First-principles data

Within SCAN+rVV10, RhPt₈ (I4/mmm, no. 139) (remark: doubtful: it includes the strain energy of another functional's geometry) is found to have an energy of formation of 0.00 eV per atom. Within r2SCAN+D3(BJ)-ATM, Zr₄Si₂CN (P-3m1, no. 164) is found to have an energy of formation of -1.08 eV per atom. MnCrP₂ (P6₃/mmc, no. 194) was studied in PET-OMat-S (machine-learned potential), where its energy of formation equals -0.51 eV per atom. Ca₃AsBrCl₂ (P4/mmm, no. 123) was studied in HSE06 hybrid DFT, where its energy of formation equals -2.09 eV per atom. SbAlF6 (R-3) was studied in optB88-vdW (remark: doubtful: it includes the strain energy of another functional's geometry), where its energy of formation equals -3.08 eV per atom. TiW2TaC4 (P2/m) was studied in HSE06 hybrid DFT (remark: doubtful: it includes the strain energy of another functional's geometry), where its energy of formation equals -0.37 eV per atom. Na₃Cu₃As₂Se₂S₆ (P1, no. 1) was studied in DFT (PBEsol), where its energy of formation equals -0.44 eV per atom. SrMg2Pd (Cmcm) was studied in DFT-LDA (remark: doubtful: it includes the strain energy of another functional's geometry), where its energy of formation equals -0.45 eV per atom. Within PET-OMat-S (machine-learned potential), Pd5Al (Cmmm) is found to have an energy of formation of -0.45 eV per atom. Within rev-vdW-DF2, Pt₄S (P-42₁c, no. 114) (remark: doubtful: it includes the strain energy of another functional's geometry) is found to have an energy of formation of 0.15 eV per atom. Zr3Ga5 (Pmmm) was studied in SevenNet-l3i5 (machine-learned potential) (remark: doubtful: it relaxed to a cell whose proportions differ from the given one's by over 8%), where its energy of formation equals -0.54 eV per atom. Within SevenNet-0 (machine-learned potential), NpCl4 (I41/amd) is found to have an energy of formation of -1.68 eV per atom. When NpCl4 (I41/amd) is measured, the formation enthalpy is -236 kcal/mol, or -2.05 eV/atom (298 K). Sc4Bi2PSe (P4/mmm) was studied in PET-OMat-S (machine-learned potential), where its energy of formation equals -0.97 eV per atom. Within DFT (PBEsol), CaAgAsS4 (I-4) is found to have an energy of formation of -0.58 eV per atom. Ba4Cu2Au (P-1) (P-1 order) was studied in DFT (PBEsol), where its energy of formation equals -0.14 eV per atom. Within RPA@r2SCAN, Ir5Ge (C2/m) (remark: doubtful: it includes the strain energy of another functional's geometry) is found to have an energy of formation of 0.05 eV per atom. Cr₄Mo₃ (C2/m, no. 12) was studied in r2SCAN-L (remark: doubtful: it includes the strain energy of another functional's geometry), where its energy of formation equals 0.14 eV per atom. Within DFT (PBEsol), Al7PSb6 (I-4m2) is found to have an energy of formation of -0.14 eV per atom. Within mBEEF, Fr₃RbK₂Bi₂ (P3m1, no. 156) (remark: doubtful: it includes the strain energy of another functional's geometry) is found to have an energy of formation of -0.38 eV per atom. Pb2SbTe2Se (Pm) was studied in DFT-LDA (remark: doubtful: it includes the strain energy of another functional's geometry), where its energy of formation equals -0.10 eV per atom. Within DFT-LDA, Ge2SeTe (P21/m) (remark: doubtful: it includes the strain energy of another functional's geometry) is found to have an energy of formation of -0.11 eV per atom. Y₂Ag₂ZrSnS₈ (C2/m, no. 12) was studied in SCAN+rVV10, where its energy of formation equals -1.41 eV per atom. Within MS2, Sr₂LiAuO₄ (P4/mmm, no. 123) (remark: doubtful: it includes the strain energy of another functional's geometry) is found to have an energy of formation of -1.89 eV per atom. Within PET-OMat-S (machine-learned potential), K₂SnI₆ (P2₁/c, no. 14) is found to have an energy of formation of -0.99 eV per atom. Within r2SCAN meta-GGA, V₄Zn₄Co (I4/mmm, no. 139) is found to have an energy of formation of 0.00 eV per atom. MgCdH4F8 (F222) was studied in DFT (PBEsol), where its energy of formation equals -2.15 eV per atom. Within TPSS, MgSc₃Ni₂ (P4/mmm, no. 123) (remark: doubtful: it includes the strain energy of another functional's geometry) is found to have an energy of formation of -0.33 eV per atom. plutonium monoantimonide (Pm-3m, no. 221) was studied in r2SCAN meta-GGA, where its energy of formation equals -0.88 eV per atom. Experiment gives PuSb (Fm-3m) a formation enthalpy of -150 kJ/mol, or -0.77732 eV/atom (298 K). BaMn2Sn2 (I4/mmm) was studied in DFT (PBEsol), where its energy of formation equals -0.14 eV per atom. Within PET-MAD-S 1.6 (machine-learned potential), HgCu₅ (P4/mmm, no. 123) is found to have an energy of formation of 0.10 eV per atom. Mg4HgS2Te3 (Cm) was studied in HSE06 hybrid DFT, where its energy of formation equals -1.00 eV per atom. In₆TeSe₂S₃ (P3m1, no. 156) was studied in MACE-MPA-0+D3(BJ) (machine-learned potential), where its energy of formation equals -0.49 eV per atom.